{"compound": "monoclinic IrSnSr2O6", "space_group": "No. 14", "method": "r²SCAN", "separation of the two highest valence bands in the VBM spin channel [eV]": 0.00}
{"compound": "BiCoVO5", "space_group": "P-1", "method": "r2SCAN+U", "separation of the two highest valence bands in the VBM spin channel [eV]": 0.03}
{"compound": "Na2Cm2Ti3O10", "space_group": "I4/mmm", "method": "r²SCAN", "separation of the two highest valence bands in the VBM spin channel [eV]": 0.00}
{"compound": "orthorhombic GaNi2AgF8", "space_group": "No. 65", "method": "r2SCAN+U", "separation of the two highest valence bands in the VBM spin channel [eV]": 0.50}
{"compound": "orthorhombic CrInSe3", "space_group": "No. 62", "method": "r2SCAN+rVV10", "separation of the two highest valence bands in the VBM spin channel [eV]": 0.00}
{"compound": "monoclinic Fe2O5Te", "space_group": "No. 14", "method": "r2SCAN+U", "separation of the two highest valence bands in the VBM spin channel [eV]": 0.00}
{"compound": "monoclinic Ga2MnBr2Cl6", "space_group": "No. 12", "method": "r2SCAN+U+rVV10", "separation of the two highest valence bands in the VBM spin channel [eV]": 0.00}
{"compound": "monoclinic MnBa2Si2O7", "space_group": "No. 15", "method": "r2SCAN+U", "separation of the two highest valence bands in the VBM spin channel [eV]": 0.17}
{"compound": "triclinic AgKIBr6", "space_group": "No. 1", "method": "r2SCAN+rVV10", "separation of the two highest valence bands in the VBM spin channel [eV]": 0.42}
{"compound": "orthorhombic PdCdCsF6", "space_group": "No. 74", "method": "r²SCAN", "separation of the two highest valence bands in the VBM spin channel [eV]": 0.00}
{"compound": "rhombohedral VSc3Na4Se8", "space_group": "No. 166", "method": "r²SCAN", "separation of the two highest valence bands in the VBM spin channel [eV]": 0.00}
{"compound": "monoclinic UTl2RbBr8", "space_group": "No. 10", "method": "r2SCAN+rVV10", "separation of the two highest valence bands in the VBM spin channel [eV]": 0.00}
{"compound": "monoclinic CrRbP2Se7", "space_group": "No. 5", "method": "r2SCAN+rVV10", "separation of the two highest valence bands in the VBM spin channel [eV]": 0.04}
{"compound": "cubic AmAgCs2Br6", "space_group": "No. 225", "method": "r2SCAN+rVV10", "separation of the two highest valence bands in the VBM spin channel [eV]": 0.05}
{"compound": "trigonal OsNiRb2O6", "space_group": "No. 164", "method": "r2SCAN+U", "separation of the two highest valence bands in the VBM spin channel [eV]": 0.00}
{"compound": "monoclinic Cu3CeRb2F12", "space_group": "No. 8", "method": "r²SCAN", "separation of the two highest valence bands in the VBM spin channel [eV]": 0.09, "depth of the opposite-spin valence-band top below the VBM [eV]": 0.06}
{"compound": "monoclinic MoGd2O6", "method": "r²SCAN", "separation of the two highest valence bands in the VBM spin channel [eV]": 0.13}
{"compound": "PaIBr2", "space_group": "Imm2", "method": "r2SCAN+rVV10", "separation of the two highest valence bands in the VBM spin channel [eV]": 0.29}
{"compound": "monoclinic V2Cr3CsSe8", "space_group": "No. 12", "method": "r²SCAN", "separation of the two highest valence bands in the VBM spin channel [eV]": 0.09}
{"compound": "triclinic Fe2HBr6", "space_group": "No. 2", "method": "r2SCAN+U+rVV10", "separation of the two highest valence bands in the VBM spin channel [eV]": 0.06}
{"compound": "Ba2Cu2AlF12", "space_group": "P-1", "method": "r²SCAN", "separation of the two highest valence bands in the VBM spin channel [eV]": 1.17}
{"compound": "CuC5NH5Cl3", "space_group": "P-1", "method": "r2SCAN+rVV10", "separation of the two highest valence bands in the VBM spin channel [eV]": 0.14}
{"compound": "monoclinic Fe2CdI8", "space_group": "No. 12", "method": "r2SCAN+U+rVV10", "separation of the two highest valence bands in the VBM spin channel [eV]": 0.00}
{"compound": "tetragonal Mn2Ba2CsF11", "space_group": "No. 139", "method": "r2SCAN+U", "separation of the two highest valence bands in the VBM spin channel [eV]": 0.01}
{"compound": "monoclinic RuTl2Br2Cl4", "space_group": "No. 12", "method": "r2SCAN+rVV10", "separation of the two highest valence bands in the VBM spin channel [eV]": 0.44}
{"compound": "Sr2MnWO6", "space_group": "C2/m", "method": "r2SCAN+U", "separation of the two highest valence bands in the VBM spin channel [eV]": 0.04}
{"compound": "monoclinic SnCeK2Se4", "space_group": "No. 10", "method": "r2SCAN+rVV10", "separation of the two highest valence bands in the VBM spin channel [eV]": 0.00}
{"compound": "Cs2AmO4", "space_group": "I4/mmm", "method": "r²SCAN", "separation of the two highest valence bands in the VBM spin channel [eV]": 0.15}
{"compound": "triclinic CoCdP2O7", "space_group": "No. 1", "method": "r2SCAN+U", "separation of the two highest valence bands in the VBM spin channel [eV]": 0.08}
{"compound": "monoclinic UCu2K2Se4", "space_group": "No. 12", "method": "r2SCAN+rVV10", "separation of the two highest valence bands in the VBM spin channel [eV]": 0.29}
{"compound": "K2ScCrO4", "space_group": "P2/m", "method": "r2SCAN+U", "separation of the two highest valence bands in the VBM spin channel [eV]": 0.31}
{"compound": "monoclinic NpSc2Cs3Se6", "space_group": "No. 12", "method": "r2SCAN+rVV10", "separation of the two highest valence bands in the VBM spin channel [eV]": 0.02}